We ran r²SCAN on Hf$_{3}$Zr$_{3}$NbN$_{8}$ (space group R-3m) and found that its average Bader charge of Hf is 2.21 e, its average Bader charge of Zr is 2.05 e, its average Bader charge of Nb is 2.11 e and its average Bader charge of N is -1.86 e. When Mg$_{5}$Au$_{4}$Ge (space group P4/mmm) is calculated with r²SCAN, the average Bader charge of Mg is 1.61 e, the average Bader charge of Au is -1.66 e and the average Bader charge of Ge is -1.41 e. When TbTmCu$_{2}$O$_{2}$Se$_{2}$ (space group P4mm) is calculated with r²SCAN shifted to the HSE06 gap, the n$_{⊥c}$ (λ = 589 nm) is 2.82 and the refractive index at 589 nm for light polarized along c is 2.68. We ran HSE on Cs2InW3O12 (space group R-3m) and found that its calculated bandgap energy is 0.00 eV. We ran r²SCAN on MoPt2-type WPt$_{2}$ and found that its DOS at E$_{F}$ is 0.55 per eV per atom. We ran r²SCAN on ScHfZnIn (space group P4mm) and found that its plasma energy is 3.01 eV, its rms Fermi velocity ⟨v_F²⟩^(1/2) is 3.85 ×10⁵ m/s, its figure of merit ρ$_{0λ}$ is 24.2 ×10⁻¹⁶ Ω m², its minimum plasma frequency is 2.30 eV, its largest principal plasma frequency is 3.31 eV and its ρλ product along the best axis is 20.4 ×10⁻¹⁶ Ω m². When BaRuO$_{4}$Br (space group C2/m) is calculated with HSE, the max abs(m) in Ru atomic spheres is 0.38 μB and the max abs(m) in O atomic spheres is 0.12 μB. We ran r²SCAN on CsCoC$_{4}$O$_{4}$ (space group I-4) and found that its shear modulus of elasticity is 4.5 GPa, its Young's modulus is 11.9 GPa, its Poisson coefficient is 0.33, its calculated density is 2.72 g/cc, its bulk modulus is 11.4 GPa and its universal elastic anisotropy (A$_{U}$) is 0.09. We ran r²SCAN on NbIrSn (space group F-43m) and found that its occupation n_5p per Sn atom is 2.9 and its VBM-referenced center of mass of the occupied Sn 5p partial DOS is -2.81 eV. We ran r²SCAN shifted to the HSE06 gap on SrP$_{5}$ (space group P2$_{1}$) and found that its index of refraction at 49° to the a-axis for a wavelength of 589 nm is 2.92, its RI at 589 nm (35° from the c axis) is 3.38 and its real part of the refractive index for E ∥ b at 589 nm is 4.09. We ran r²SCAN on Hf$_{4}$In$_{5}$Ga$_{2}$ (space group P2/m) and found that its average Bader charge of Hf is 1.07 e, its average Bader charge of In is -0.51 e and its average Bader charge of Ga is -0.87 e. When CaCuZn$_{2}$ (space group R3m) is calculated with r²SCAN, the Ca-3d N(E$_{F}$) per eV per Ca atom is 0.49, the Cu-3d N(E$_{F}$) per eV per Cu atom is 0.075 and the Zn-3d N(E$_{F}$) per eV per Zn atom is 0.008. When C4H24Cl7LuN4 (space group Pba2) is calculated with r²SCAN+rVV10, the nearest-neighbour bond length d(N–H) is 1.02 Å, the nearest-neighbour bond length d(H–C) is 1.08 Å, the nearest-neighbour bond length d(H–Cl) is 2.14 Å and the nearest-neighbour bond length d(Lu–Cl) is 2.54 Å. We ran r²SCAN on alpha-BaZr(PO$_{4}$)$_{2}$ and found that its single-crystal elastic constant C44 is 44.9 GPa, its single-crystal elastic constant C55 is 30.3 GPa, its single-crystal elastic constant C66 is 40.6 GPa, its single-crystal elastic constant C15 is -13.2 GPa, its single-crystal elastic constant C25 is -17.4 GPa and its single-crystal elastic constant C35 is -5.8 GPa. We ran r²SCAN+rVV10 on Sc$_{4}$SnTe$_{4}$ (space group C2/m) and found that its mean Sc Bader volume is 12.1 Å^3, its mean Sn Bader volume is 38.0 Å^3 and its mean Te Bader volume is 40.9 Å^3. When SrCuPuSe$_{3}$ (space group Cmcm) is calculated with r²SCAN+rVV10, the magnetization M is 0.83 μB per atom.